formula; symmetry; measured; theory; ΔH_f [eV per atom]
monoclinic Tl₃Mn₂CrS₆; C2/m; -; DFT (r2SCAN); -0.76
orthorhombic Cs₂PtICl₃; Amm2; -; r²SCAN+rVV10; -1.50
LaP5O14; Pmna; -; DFT (r2SCAN); -2.54
BaIn2Al2; I4/mmm; -; DFT (r2SCAN); -0.39
monoclinic BaSr₃Pt₂; C2/m; -; r²SCAN+rVV10; -0.63
monoclinic NbPd₂Pt₃; P2₁/m; -; DFT (r2SCAN); -0.49
monoclinic Ba₂BiUSe₆; P2₁/c; -; r²SCAN+rVV10; -1.57
monoclinic CsReCl₂F₆; P2₁/c; -; DFT (r2SCAN); -2.10
monoclinic Rb₃Ac₂PaS₆; C2/m; -; r²SCAN+rVV10; -2.00
monoclinic Pd₅Pt₂Au₅; C2/m; -; DFT (r2SCAN); -0.05
orthorhombic Pt₂Cu₂Au; Cmmm; -; DFT (r2SCAN); -0.04
orthorhombic Cr₂VO₆; Pbcn; -; r²SCAN+U; -2.20
tetragonal Ca₂RhPt₃Sb₄; P4̄m2; -; DFT (r2SCAN); -0.75
monoclinic V₂MoSe₆; C2/m; -; r²SCAN+rVV10; -0.74
triclinic PtAu₇Zn₄; P1̄; -; DFT (r2SCAN); -0.18
tetragonal BaSrCa₂Au; P4/mmm; -; DFT (r2SCAN); -0.34
trigonal CmH₂Cl; P3̄m1; -; r²SCAN+rVV10; -1.33
Pr2US5; Pnma; -; DFT (r2SCAN); -2.21
C11H19N3O6; P-1; -; r²SCAN+rVV10; -0.46
monoclinic FeNi₈B₂; C2/m; -; DFT (r2SCAN); -0.11
Sc2NiZn; P4/mmm; -; DFT (r2SCAN); -0.44
HfNi3Zn9; C2/m; -; DFT (r2SCAN); -0.23
triclinic C₁₀H₁₁FeN₄O₃S; P1̄; -; r²SCAN+rVV10; -0.17
tetragonal Hf₁₀RuSb₅; I422; -; DFT (r2SCAN); -0.56
orthorhombic La₁₁Zn₄Al₉; Cmmm; -; DFT (r2SCAN); -0.36
cubic Sr₃Ir₄Al₄; I4̄3m; -; DFT (r2SCAN); -0.68
Hf2Si; Pnma; Hf2Si (I4/mcm): formation enthalpy -0.65 eV/atom (298 K); DFT (r2SCAN); -0.52
monoclinic Fe₅Co₄Ge; C2/m; -; DFT (r2SCAN); -0.18
monoclinic Ni₃Ir; C2/m; -; DFT (r2SCAN); 0.01
monoclinic LiSn₂IBr₄; C2/m; -; r²SCAN+rVV10; -0.98
orthorhombic TlYSiS₄; P2₁2₁2₁; -; r²SCAN+rVV10; -1.37
monoclinic PS₃F; Pc; -; r²SCAN+rVV10; -0.73